DFT results

At the HSE06 level, the W-Pt-Ni compound WPtNi (I4mm, #107) shows a theoretical band gap of 0.00 eV. According to HSE06, Pt2Mo-type VNi2 ((001) in-plane biaxial strain of -2.4%, no out-of-plane cell relaxation) (remark: without LO-TO splitting) has a highest zone-center phonon frequency of 312 cm⁻¹.